First-principles data

Q: What does HSE06 give for the Va$_{\mathrm{N}}$-Sc$_{\mathrm{Al}}$ associate in wurtzite AlN [No. 186] (charge -1, spin 1, about Cs symmetry, nucleus: N with 4 Al at 1.87 to 1.93 Å, 3.56 Å from the atom with the most spin, mean of 4 alike)?
A: The net p spin on the atom (in its PAW sphere) is 0.029 electrons.

Q: What does HSE06 give for the Si$_{\mathrm{Zr}}$-Ga$_{\mathrm{Zr}}$ associate in monoclinic ZrO$_2$ [No. 14] (charge 0, spin 1/2, about C1 symmetry, nucleus: O with 1 O at 2.13 Å and 3 Zr at 2.16 to 2.22 Å, with the most spin) (remark: a lower, rearranged state exists)?
A: The net p spin on the atom (in its PAW sphere) is 0.488 electrons.

Task: estimate the HSE06 result for the Hf$_{\mathrm{Ga}}$-Ca$_{\mathrm{Ga}}$ associate in beta-Ga$_2$O$_3$ [No. 12] (charge +1, spin 1/2, on the Ga site with 6 O at a mean 2.00 Å and the Ga site with 6 O at a mean 2.00 Å, about C1 symmetry, nucleus: O with 3 Ga at 1.86 to 1.95 Å, 2.75 Å from the atom with the most spin).
Answer: net p spin on the atom (in its PAW sphere) 0.039 electrons

Q: What does HSE06 give for the Ta$_{\mathrm{Hf}}$-La$_{\mathrm{Hf}}$ associate in polar orthorhombic HfO$_2$ [No. 29] (charge +1, spin 1/2, about C1 symmetry, nucleus: O with 1 O at 2.07 Å and 4 Hf at 2.19 to 2.32 Å, 2.07 Å from the atom with the most spin) (remark: a lower, rearranged state exists; the electron may be partly the host's own)?
A: The net p spin on the atom (in its PAW sphere) is 0.348 electrons.